Simulation summary

Within HSE06 ΔSCF on r²SCAN+rVV10 geometries, a C atom (in C2H6N; bonded to 3 H and N; one of 2 alike) of the adsorbed product of the step ZrCp(NMe2)3 → Zr(C5H5)(NMe2)2* + NMe2* on p(2×2) asymmetric-dimer reconstruction of clean Ge(100) (θ = 0.78 nm⁻²) (remark: not checked against measurements; the product may have lower forms) is found to have a core-level C 1s binding-energy shift (relative to C bonded to 3 H and N in gaseous ZrCp(NMe2)3) of -0.91 eV.

Within HSE06 ΔSCF on r²SCAN+rVV10 geometries, a C atom (in a molecule with no bond to the surface; bonded to 3 H and C; one of 12 alike) of intact adsorbed Hf(OtBu)4 on Si3N4(0001) (β phase, NH2: 6.0 nm⁻², NH: 6.0 nm⁻²) (θ = 0.67 nm⁻²) (remark: not checked against measurements) is found to have a core-level C 1s binding-energy shift (relative to C bonded to 3 H and C in gaseous Hf(OtBu)4) of -0.69 eV.

Within HSE06 ΔSCF on r²SCAN+rVV10 geometries, a C atom (bonded to 3 H and Si, and to Hf of the surface) of intact adsorbed SiMe4 on clean (001)-oriented monoclinic HfO2 surface (θ = 0.95 nm⁻²) (remark: not checked against measurements; the surface is metastable, as it has a lower form) is found to have a core-level C 1s binding-energy shift (relative to C bonded to 3 H and Si in gaseous SiMe4) of -0.13 eV.

A C atom (in C9H24HfN3; bonded to 3 H and N; one of 3 alike) of the adsorbed product of the step Hf(NEtMe)4 → Hf(NEtMe)3* + NEtMe* on bare TiN(100) (coverage 0.86 per nm²) was studied in r²SCAN ΔSCF on r²SCAN+rVV10 geometries (remark: not checked against measurements; the product may have lower forms; the hole is probably overscreened in this small cell), where its core-level C 1s binding-energy shift (relative to C bonded to 3 H and N in gaseous Hf(NEtMe)4, a mean over 4 such atoms, after adding the adsorbate-free surface's work function) equals -1.36 eV and its final-state (screening) part of the C 1s shift (relative to C bonded to 3 H and N in gaseous Hf(NEtMe)4, a mean over 4 such atoms, after adding the adsorbate-free surface's work function) equals -1.94 eV.